1. NiCu3Ag3Zn [Amm2]: HSE06 (remark: doubtful: it includes the strain energy of another functional's geometry) formation energy 0.09 eV/atom
2. CoFe4Sb4 [I4/m, No. 87]: SevenNet-l3i5 (machine-learned potential) formation energy 0.01 eV/atom
3. Al3Cu2RhSc3 [P-62m, No. 189]: GGA-PBEsol formation energy -0.59 eV/atom
4. TlHg2WF6 [Immm, No. 71]: PET-MAD-S 1.6 (machine-learned potential) formation energy -2.03 eV/atom